Simulation summary

a-InGaZnO₄, O atom (of a hydroxyl; neighbours Zn at 2.01 Å (which has 4 O), Zn at 2.02 Å (5 O), In at 2.17 Å (6 O); H at 1.002 Å; 1.0 Å from the defect) at an O vacancy holding two H (charge +2; as one H on metal and a hydroxyl; the missing O was bonded to 1 In, 1 Ga and 1 Zn; nearest metals Ga at 1.8 Å, In at 2.4 Å, Zn at 2.5 Å, Zn at 3.0 Å and Ga at 3.6 Å) by r2SCAN meta-GGA (remark: not checked against measurements; a learned potential made the glass; without the cell's charged background, about 0.2 eV higher per unit of positive charge; with the core hole its sign may differ) -> initial-state O 1s binding-energy shift (relative to its element's mean in the defect-free film) 0.55 eV, initial-state O 1s binding-energy shift (relative to the same atom without the defect) 1.01 eV